DFT results

| Compound | Symmetry | Case | Theory | Remark | Magnetic moment [μB per atom] | expt. |
|---|---|---|---|---|---|---|
| AlMnNb | P63/mmc | FM | r²SCAN | - | 0.9 | - |
| NiSr2O4 | Fd-3m | - | PBEsol+SOC | - | 0.6 | - |
| CoAgI4 | C2 | - | PBEsol | - | 0.0 | - |
| RhRb5SO2 | P4/mmm | - | HSE06 | - | 0.2 | - |
| Mn3Ge | Pm-3n | - | PBEsol+SOC | doubtful | 0.5 | Mn3Ge (D0_22, I4/mmm): saturation moment per atom = 0.23 μB (298 K, composition Mn3.4Ge) |
| CoGaF6 | R-3 | - | v2-sregTM | - | 0.5 | - |
| CoLaBa2O6 | Fm-3m | (001) plane strained biaxially by -1% | r²SCAN+SOC | - | 0.2 | - |
| Mn4NiC2As | P-6m2 | - | HSE06 | - | 1.4 | - |
| CuPt2Co3 | C2/m | (001) plane strained biaxially by -2.25% | PBEsol | - | 0.9 | - |
| C20H16Br4FeS8Se8 | P-1 | (010) plane strained biaxially by -1.6% | r²SCAN+D3(BJ) | - | 0.1 | - |
| hcp nickel | P63/mmc | (10-10) plane strained biaxially by -2% | r²SCAN | - | 0.7 | unstrained Ni (phase not stated): saturation moment per atom = 0.62 μB (total moment, spin plus orbital) |
| AgEu | Pnma | - | HSE12s | - | 3.7 | - |